Simulation summary

With scalar-relativistic CCSD(T), we obtain for an isolated pair of neutral He and I atoms (lowest electronic state found, relative to the separate atoms) (remark: not checked against measurements) a pair interaction energy at an interatomic distance of 0.1 Å of 7089.9 eV, a pair interaction energy at an interatomic distance of 0.125 Å of 4905.1 eV, a pair interaction energy at an interatomic distance of 0.15 Å of 3589.4 eV, a pair interaction energy at an interatomic distance of 0.2 Å of 2149.0 eV, a pair interaction energy at an interatomic distance of 0.25 Å of 1384.8 eV and a pair interaction energy at an interatomic distance of 0.3 Å of 926.2 eV.
With scalar-relativistic CCSD(T), we obtain for the Co–Co pair (neutral atoms, isolated) (lowest-energy state found, with respect to the isolated atoms) (remark: not checked against measurements) a pair interaction energy at an interatomic distance of 2 Å of -0.560 eV.
Calculations on an isolated neutral Ge–Nb atom pair (lowest-energy state found, with respect to the isolated atoms) with scalar-relativistic Hartree-Fock (remark: not checked against measurements) yield a pair interaction energy at an interatomic distance of 0.7 Å of 619.1 eV, a pair interaction energy at an interatomic distance of 0.8 Å of 373.5 eV, a pair interaction energy at an interatomic distance of 0.9 Å of 237.4 eV, a pair interaction energy at an interatomic distance of 1 Å of 155.2 eV, a pair interaction energy at an interatomic distance of 1.1 Å of 102.2 eV and a pair interaction energy at an interatomic distance of 1.2 Å of 67.44 eV.
Calculations on an isolated neutral Rb–Lu atom pair (lowest-energy state found, with respect to the isolated atoms) with scalar-relativistic MP2 (remark: not checked against measurements) yield a pair interaction energy at an interatomic distance of 1 Å of 216.6 eV, a pair interaction energy at an interatomic distance of 1.1 Å of 142.3 eV, a pair interaction energy at an interatomic distance of 1.2 Å of 94.42 eV, a pair interaction energy at an interatomic distance of 1.3 Å of 63.91 eV, a pair interaction energy at an interatomic distance of 1.4 Å of 44.14 eV and a pair interaction energy at an interatomic distance of 1.5 Å of 31.03 eV.
With scalar-relativistic MP2, we obtain for an isolated pair of neutral Zr and Tc atoms (lowest electronic state found, relative to the separate atoms) (remark: not checked against measurements; less sure, as one determinant describes the pair poorly) a pair interaction energy at an interatomic distance of 0.45 Å of 3501.8 eV and a pair interaction energy at an interatomic distance of 0.5 Å of 2512.1 eV.
With scalar-relativistic CCSD(T), we obtain for an isolated neutral Li–Re atom pair (lowest-energy state found, with respect to the isolated atoms) (remark: not checked against measurements; lacks spin-orbit coupling, which matters here) a pair interaction energy at an interatomic distance of 1.3 Å of 8.406 eV, a pair interaction energy at an interatomic distance of 1.4 Å of 6.105 eV, a pair interaction energy at an interatomic distance of 1.5 Å of 4.660 eV, a pair interaction energy at an interatomic distance of 1.6 Å of 3.256 eV, a pair interaction energy at an interatomic distance of 1.8 Å of 1.395 eV and a pair interaction energy at an interatomic distance of 2 Å of 0.413 eV.
With scalar-relativistic PBE0, we obtain for an isolated neutral Tc–Ba atom pair (lowest-energy state found, with respect to the isolated atoms) (remark: not checked against measurements) a pair interaction energy at an interatomic distance of 1.4 Å of 43.45 eV, a pair interaction energy at an interatomic distance of 1.5 Å of 26.52 eV, a pair interaction energy at an interatomic distance of 1.6 Å of 15.59 eV, a pair interaction energy at an interatomic distance of 1.8 Å of 4.207 eV, a pair interaction energy at an interatomic distance of 2 Å of 0.144 eV and a pair interaction energy at an interatomic distance of 2.2 Å of -1.312 eV.
Calculations on an isolated neutral Cr–Au atom pair (lowest-energy state found, with respect to the isolated atoms) with scalar-relativistic Hartree-Fock (remark: not checked against measurements) yield a pair interaction energy at an interatomic distance of 1.3 Å of 46.73 eV, a pair interaction energy at an interatomic distance of 1.4 Å of 31.49 eV, a pair interaction energy at an interatomic distance of 1.5 Å of 21.03 eV, a pair interaction energy at an interatomic distance of 1.6 Å of 14.00 eV, a pair interaction energy at an interatomic distance of 1.8 Å of 5.955 eV and a pair interaction energy at an interatomic distance of 2 Å of 2.181 eV.
With scalar-relativistic CCSD(T), we obtain for an isolated neutral He–Fe atom pair (lowest-energy state found, with respect to the isolated atoms) (remark: not checked against measurements) a pair interaction energy at an interatomic distance of 0.6 Å of 69.68 eV, a pair interaction energy at an interatomic distance of 0.7 Å of 42.15 eV, a pair interaction energy at an interatomic distance of 0.8 Å of 25.97 eV, a pair interaction energy at an interatomic distance of 0.9 Å of 16.15 eV, a pair interaction energy at an interatomic distance of 1 Å of 10.20 eV and a pair interaction energy at an interatomic distance of 1.1 Å of 6.643 eV.
Calculations on an isolated neutral Ca–Kr atom pair (lowest-energy state found, with respect to the isolated atoms) with scalar-relativistic LDA (remark: not checked against measurements) yield a pair interaction energy at an interatomic distance of 0.25 Å of 7842.6 eV, a pair interaction energy at an interatomic distance of 0.3 Å of 5122.1 eV, a pair interaction energy at an interatomic distance of 0.35 Å of 3549.3 eV, a pair interaction energy at an interatomic distance of 0.4 Å of 2538.4 eV, a pair interaction energy at an interatomic distance of 0.45 Å of 1791.9 eV and a pair interaction energy at an interatomic distance of 0.5 Å of 1297.6 eV.
Calculations on an isolated neutral Cl–Pt atom pair (lowest-energy state found, with respect to the isolated atoms) with scalar-relativistic ωB97M-V (remark: not checked against measurements; lacks spin-orbit coupling, which matters here) yield a pair interaction energy at an interatomic distance of 1 Å of 133.5 eV, a pair interaction energy at an interatomic distance of 1.1 Å of 82.15 eV, a pair interaction energy at an interatomic distance of 1.2 Å of 50.60 eV, a pair interaction energy at an interatomic distance of 1.3 Å of 30.66 eV, a pair interaction energy at an interatomic distance of 1.4 Å of 17.82 eV and a pair interaction energy at an interatomic distance of 1.5 Å of 9.505 eV.
Calculations on an isolated neutral Ar–Mn atom pair (lowest-energy state found, with respect to the isolated atoms) with scalar-relativistic LDA (remark: not checked against measurements) yield a pair interaction energy at an interatomic distance of 1.8 Å of 2.749 eV, a pair interaction energy at an interatomic distance of 2 Å of 1.242 eV, a pair interaction energy at an interatomic distance of 2.2 Å of 0.605 eV, a pair interaction energy at an interatomic distance of 2.4 Å of 0.314 eV, a pair interaction energy at an interatomic distance of 2.6 Å of 0.162 eV and a pair interaction energy at an interatomic distance of 2.8 Å of 0.071 eV.
Calculations on an isolated pair of neutral Fe and Co atoms (lowest electronic state found, relative to the separate atoms) with scalar-relativistic LDA (remark: not checked against measurements) yield a pair interaction energy at an interatomic distance of 0.6 Å of 569.8 eV, a pair interaction energy at an interatomic distance of 0.7 Å of 308.9 eV, a pair interaction energy at an interatomic distance of 0.8 Å of 175.1 eV, a pair interaction energy at an interatomic distance of 0.9 Å of 99.53 eV, a pair interaction energy at an interatomic distance of 1 Å of 55.15 eV and a pair interaction energy at an interatomic distance of 1.1 Å of 29.59 eV.
Calculations on an isolated neutral Mn–Ru atom pair (lowest-energy state found, with respect to the isolated atoms) with scalar-relativistic Hartree-Fock (remark: not checked against measurements) yield a pair interaction energy at an interatomic distance of 0.6 Å of 993.0 eV, a pair interaction energy at an interatomic distance of 0.7 Å of 538.1 eV, a pair interaction energy at an interatomic distance of 0.8 Å of 302.8 eV, a pair interaction energy at an interatomic distance of 0.9 Å of 178.4 eV, a pair interaction energy at an interatomic distance of 1 Å of 108.4 eV and a pair interaction energy at an interatomic distance of 1.1 Å of 67.45 eV.
With scalar-relativistic Hartree-Fock, we obtain for an isolated neutral Kr–I atom pair (lowest-energy state found, with respect to the isolated atoms) (remark: not checked against measurements) a pair interaction energy at an interatomic distance of 1.3 Å of 85.01 eV, a pair interaction energy at an interatomic distance of 1.4 Å of 60.17 eV, a pair interaction energy at an interatomic distance of 1.5 Å of 42.86 eV, a pair interaction energy at an interatomic distance of 1.6 Å of 30.90 eV, a pair interaction energy at an interatomic distance of 1.8 Å of 16.86 eV and a pair interaction energy at an interatomic distance of 2 Å of 9.297 eV.
Calculations on an isolated neutral Se–Cs atom pair (lowest-energy state found, with respect to the isolated atoms) with scalar-relativistic PBE0 (remark: not checked against measurements) yield a pair interaction energy at an interatomic distance of 1.3 Å of 73.68 eV, a pair interaction energy at an interatomic distance of 1.4 Å of 50.35 eV, a pair interaction energy at an interatomic distance of 1.5 Å of 34.24 eV, a pair interaction energy at an interatomic distance of 1.6 Å of 23.19 eV, a pair interaction energy at an interatomic distance of 1.8 Å of 10.23 eV and a pair interaction energy at an interatomic distance of 2 Å of 3.705 eV.